DFT results

| Compound | System | Theory | Remark | Work function [eV] | Change in work function from the unmodified surface [eV] |
|---|---|---|---|---|---|
| bare Rh(111) following fluorine adsorption, 12.1 × 10¹⁴ cm⁻² F added | 0.75 nm² cell | r²SCAN+rVV10 | a rebuilt layer, which a real surface needn't reach; r2SCAN+rVV10's magnetism here may be an artefact; this method missed its lab check on level shifts | 6.75 | 1.51 |
| bare Ag(111) following bromine adsorption, 10.4 × 10¹⁴ cm⁻² Br added | 0.86 nm² cell | r²SCAN+rVV10 | a rebuilt layer, which a real surface needn't reach; this method missed its lab check on level shifts | 6.21 | 1.71 |